DFT results

formula, system, method, remark, log10 of the desorption rate constant in s⁻¹ (200 °C), log10 of the desorption rate constant in s⁻¹ (300 °C), log10 of the desorption rate constant in s⁻¹ (400 °C)
H2O adsorbate on Mo(321), -, detailed balance with unit sticking on RPBE//rev-vdW-DF2, the same calculation in rev-vdW-DF2 missed its lab check on binding energies, 10.8, 11.5, 12.0
CH2CH2CH2CH2CHCH ring adsorbed on Co(0001), -, detailed balance with unit sticking on r2SCAN+rVV10//rev-vdW-DF2, the same calculation in rev-vdW-DF2 missed its lab check on binding energies, 3.6, 6.0, 7.7
RhCp(CO)2 adsorbed on Rh(211), -, detailed balance with unit sticking on r2SCAN+rVV10//rev-vdW-DF2, the same calculation in rev-vdW-DF2 missed its lab check on binding energies; a bond is so stretched that an adsorbate may be little more than its pieces; the slab's lower magnetic state isn't used, -38.8, -28.8, -21.8
SiBr3I adsorbed on the (110) facet of tetragonal-phase MoSi2 terminated by molybdenum and silicon, -, detailed balance with unit sticking on RPBE//rev-vdW-DF2, the same calculation in rev-vdW-DF2 missed its lab check on binding energies, 5.6, 7.5, 8.8
Al(CH3CH(CH2)CH3)3 adsorbed on Al-terminated θ-CuAl2(001), -, detailed balance with unit sticking on rev-vdW-DF2, "this method missed its lab check on binding energies; some starts fell apart, so it may be short-lived", 5.2, 7.5, 9.1
Al(iPr-amd)(CH3)2/NiAl(110) (Al/Ni termination), "iPr-amd: N,N'-diisopropylacetamidinate", detailed balance with unit sticking on r2SCAN+rVV10//rev-vdW-DF2, the same calculation in rev-vdW-DF2 missed its lab check on binding energies, 9.7, 11.2, 12.2
NH3 adsorbed on Si-terminated PtSi(011) (axes b < a < c), -, detailed balance with unit sticking on rev-vdW-DF2, this method missed its lab check on binding energies, 4.2, 6.2, 7.5
Ru(dmbd)(CO)3 adsorbed on Ru/Si-terminated CsCl-type RuSi(110), "dmbd: 2,3-dimethylbutadiene", detailed balance with unit sticking on optB88-vdW//rev-vdW-DF2, the same calculation in rev-vdW-DF2 missed its lab check on binding energies, 8.5, 10.0, 11.1
CH2CCH2 on N-terminated ε-TaN(10-11), -, detailed balance with unit sticking on r2SCAN+rVV10//rev-vdW-DF2, the same calculation in rev-vdW-DF2 missed its lab check on binding energies, -22.4, -15.3, -10.4
(CH3)2NNH2 adsorbed on W(110), -, detailed balance with unit sticking on optB88-vdW//rev-vdW-DF2, the same calculation in rev-vdW-DF2 missed its lab check on binding energies, -1.2, 2.1, 4.4
EtCpH on Ir(211), EtCpH: 1-ethylcyclopentadiene, detailed balance with unit sticking on optB88-vdW//rev-vdW-DF2, the same calculation in rev-vdW-DF2 missed its lab check on binding energies, -16.6, -10.4, -6.1
CH3CCH on the Si-terminated C49-TiSi2(021) surface (a < c < b), -, detailed balance with unit sticking on optB88-vdW//rev-vdW-DF2, the same calculation in rev-vdW-DF2 missed its lab check on binding energies, -4.5, -0.6, 2.1
CH3CH2CH3 adsorbed on the N/Ti termination of TiN(100), -, detailed balance with unit sticking on rev-vdW-DF2, this method missed its lab check on binding energies, 12.1, 12.6, 12.9
Al(N(CH3)2)2(EtCp) adsorbed on Al/Ir-terminated IrAl(110), -, detailed balance with unit sticking on r2SCAN+rVV10//rev-vdW-DF2, the same calculation in rev-vdW-DF2 missed its lab check on binding energies, -22.6, -14.8, -9.5
SiH3Cl adsorbed on the Si/Ti termination of Ti5Si3(0001), -, detailed balance with unit sticking on RPBE//rev-vdW-DF2, the same calculation in rev-vdW-DF2 missed its lab check on binding energies; its magnetic state may differ from rev-vdW-DF2's; the program warned about an electronic state, -0.9, 2.2, 4.3
adsorbed cyclo[C(CHCH3)CHCHCHCH] on the Si-terminated IrSi(011) surface (axes b < a < c), -, detailed balance with unit sticking on r2SCAN+rVV10//rev-vdW-DF2, the same calculation in rev-vdW-DF2 missed its lab check on binding energies, -8.4, -3.6, -0.3
SiH3OC(CH3)(CHC(CH3)(O)) adsorbed on Si-terminated MnP-type RhSi(011) (axes b < a < c), -, detailed balance with unit sticking on rev-vdW-DF2, "this method missed its lab check on binding energies; a lower, chelated state may have been missed", -0.7, 2.7, 5.1
SiHI3 adsorbed on Co/Si-terminated CoSi(100), -, detailed balance with unit sticking on rev-vdW-DF2, "this method missed its lab check on binding energies; an adsorbate has partly split; some starts fell apart, so it may be short-lived", -12.2, -7.1, -3.5
"SiCl2I2 on Ni-terminated δ-Ni2Si(100), axes b < a < c", -, detailed balance with unit sticking on r2SCAN+rVV10//rev-vdW-DF2, "the same calculation in rev-vdW-DF2 missed its lab check on binding energies; some starts fell apart, so it may be short-lived", -1.8, 1.5, 3.8
O3 adsorbate on Ru(10-15), -, detailed balance with unit sticking on r2SCAN+rVV10//rev-vdW-DF2, "the same calculation in rev-vdW-DF2 missed its lab check on binding energies; some starts fell apart, so it may be short-lived", -30.1, -22.1, -16.5
(CH3)3CNH2/Mo5Si3(110) (Si-terminated), -, detailed balance with unit sticking on rev-vdW-DF2, this method missed its lab check on binding energies, 7.3, 9.0, 10.2
SiI3OC(CH3)(CHC(CH3)(O)) adsorbed on Co/Si-terminated CoSi2(110), -, detailed balance with unit sticking on optB88-vdW//rev-vdW-DF2, "the same calculation in rev-vdW-DF2 missed its lab check on binding energies; a lower, chelated state may have been missed", -2.5, 1.5, 4.3
iPr-dad adsorbed on Al/Co-terminated CoAl(110), "iPr-dad: 1,4-diisopropyl-1,4-diazabutadiene", detailed balance with unit sticking on rev-vdW-DF2, this method missed its lab check on binding energies, -14.0, -8.1, -4.0
SiH4/Mo3Si(110) (Si-terminated), -, detailed balance with unit sticking on rev-vdW-DF2, this method missed its lab check on binding energies, 2.0, 4.5, 6.2
AlHF2/RuAl(100) (Al-terminated), -, detailed balance with unit sticking on RPBE//rev-vdW-DF2, the same calculation in rev-vdW-DF2 missed its lab check on binding energies, -1.5, 1.8, 4.1
HCl adsorbed on Al-terminated Al3Ti(110), -, detailed balance with unit sticking on rev-vdW-DF2, this method missed its lab check on binding energies, 11.3, 11.6, 11.8
atomic Br adsorbed on Mo/N-terminated β-Mo2N(001), -, detailed balance with unit sticking on RPBE//rev-vdW-DF2, the same calculation in rev-vdW-DF2 missed its lab check on binding energies, -20.9, -14.8, -10.6
CH3N(CH3)CH2CH2NCH2 adsorbed on Ni/Si-terminated NiSi(111), -, detailed balance with unit sticking on r2SCAN+rVV10//rev-vdW-DF2, the same calculation in rev-vdW-DF2 missed its lab check on binding energies, -12.9, -7.1, -3.0
SiCl2(CH3)2 adsorbate on Ni(111), -, detailed balance with unit sticking on rev-vdW-DF2, this method missed its lab check on binding energies, 10.9, 11.7, 12.3
AlH2Br adsorbed on the Al/Sc termination of Al3Sc(111), -, detailed balance with unit sticking on rev-vdW-DF2, "this method missed its lab check on binding energies; some starts fell apart, so it may be short-lived", -1.3, 1.7, 3.9
Si-terminated HfSi(210) (lattice constants b < c < a) with adsorbed CH3NCH2, -, detailed balance with unit sticking on rev-vdW-DF2, this method missed its lab check on binding energies, 0.5, 3.5, 5.6
O2 adsorbed on the Hf/N termination of HfN(100), -, detailed balance with unit sticking on r2SCAN+rVV10//rev-vdW-DF2, the same calculation in rev-vdW-DF2 missed its lab check on binding energies; the program warned about an electronic state, -30.4, -22.2, -16.5